Simulation summary

When MgCdTe2 (magnesium cadmium telluride) [R3m] is calculated with PBEsol, the hole eff. mass (directional harmonic avg.) is 0.259 m_0.
When S2As2O9 [P2_1/c] is calculated with r2SCAN+D3(BJ)+SOC, the hole eff. mass (directional harmonic avg.) is 2.483 m_0.
When Ba2NbIrO6 (barium niobium iridium oxide) [Fm-3m] is calculated with PBEsol (remark: doubtful), the hole eff. mass (directional harmonic avg.) is 1.658 m_0.
When PdGeO3 [C2/m] is calculated with r2SCAN+rVV10 (remark: doubtful), the hole eff. mass (directional harmonic avg.) is 3.148 m_0.
When C20H8S2 [P2_1/c] (at 2 GPa) is calculated with r2SCAN+D3(BJ) (remark: doubtful), the hole eff. mass (directional harmonic avg.) is 3.832 m_0.
We ran AM05 on Ba2LaTaO6 [R-3] and found that its hole eff. mass (directional harmonic avg.) is 1.892 m_0.
When Rb4SnPb3Br12 (rubidium tin lead bromide) [I4/m] is calculated with r2SCAN, the hole eff. mass (directional harmonic avg.) is 0.232 m_0.
We ran mBEEF on Mg4Sn3GeAs8 [P1] and found that its hole eff. mass (directional harmonic avg.) is 0.260 m_0.
When LiNb13O33 [C2/m] (+0.75% shear strain between [100] and [010]) is calculated with r2SCAN+D3(BJ) (remark: doubtful: the cells may differ in a second way, such as a distortion that only some of them made, so their differences needn't come from the stated change), the hole eff. mass (directional harmonic avg.) is 7.754 m_0 and the E(ε) − E(0) is 0.007 meV/atom.
We ran PBEsol on IrN2 [P21/c] (+1% uniaxial strain along [010]) and found that its hole eff. mass (directional harmonic avg.) is 0.395 m_0, its E(ε) − E(0) is 2.268 meV/atom and its uniaxial normal stress (compression negative) is 8.181 GPa.
We ran LAK on Na2ScBiSe2S2 [P2/m] and found that its hole eff. mass (directional harmonic avg.) is 0.458 m_0 and its median ħω of optical transitions is 4.908 eV.
We ran r2SCAN on InAl7As7P [Cm] ((100) biaxial strain, ε = +3%) and found that its hole eff. mass (directional harmonic avg.) is 0.259 m_0, its E(ε) − E(0) is 20.75 meV/atom and its avg. in-plane stress (+ = tension) is 4.579 GPa.
When Mg2CdZnS4 (magnesium cadmium zinc sulfide) [Cm] is calculated with r2SCAN, the hole eff. mass (directional harmonic avg.) is 0.548 m_0.
We ran PBEsol on copper scandium oxide (CuScO2) [Fdd2] (remark: doubtful) and found that its hole eff. mass (directional harmonic avg.) is 3.289 m_0.
We ran BEEF-vdW on In2AlGaSe6 (indium aluminum gallium selenide) [P1] and found that its hole eff. mass (directional harmonic avg.) is 0.424 m_0.
We ran r2SCAN on Ca5B3O9F [Cm] (remark: doubtful) and found that its hole eff. mass (directional harmonic avg.) is 3.078 m_0.
We ran PBEsol on LiZnInSe3 (lithium zinc indium selenide) [Cm] (remark: doubtful) and found that its hole eff. mass (directional harmonic avg.) is 0.399 m_0.
When TiPt2S6 [R-3] (at 3 GPa) is calculated with rev-vdW-DF2 (remark: doubtful: the gap is so narrow that the bands may be inverted), the hole eff. mass (directional harmonic avg.) is 0.447 m_0.
When HfO3 (hafnium oxide) [Cmcm] ((010) biaxial strain, ε = +1%) is calculated with rev-vdW-DF2 (remark: doubtful), the hole eff. mass (directional harmonic avg.) is 3.220 m_0.
We ran PBEsol+D3(BJ) on In2Si2S5O [Cm] and found that its hole eff. mass (directional harmonic avg.) is 0.719 m_0.
When C6H16B2Cl4N2 [P-1] is calculated with rVV10 (remark: doubtful), the hole eff. mass (directional harmonic avg.) is 3.121 m_0.
We ran LAK on Al7As4Sb3 [R3] (under uniaxial strain of +1.6% in the [0001] direction) and found that its hole eff. mass (directional harmonic avg.) is 0.267 m_0.
We ran PBEsol on Bi6O8Te [R-3] (remark: doubtful) and found that its hole eff. mass (directional harmonic avg.) is 2.027 m_0.
When C8H8Br4 [P21/c] (at 1.5 GPa) is calculated with r2SCAN+SOC, the hole eff. mass (directional harmonic avg.) is 1.339 m_0.